Task: estimate the rev-vdW-DF2 result for the transition state for N diffusion into Mo(100) (adsorbed N at 5.0 nm⁻² (4/cell), least-bound atom only, rest left on the surface, connecting its best site in the top 2.15 Å with its best site 2.15–4.3 Å into the slab).
Answer: largest displacement of a host atom (in the cell, from all its N atoms together) 0.47 Å and strain energy of the host lattice (in the cell, from all its N atoms together) 2.28 eV